Simulation summary

When orthorhombic Pd$_6$Zn$_5$Si (No. 71) is calculated with r2SCAN meta-GGA, the average volume per atom is 14 Å3/atom.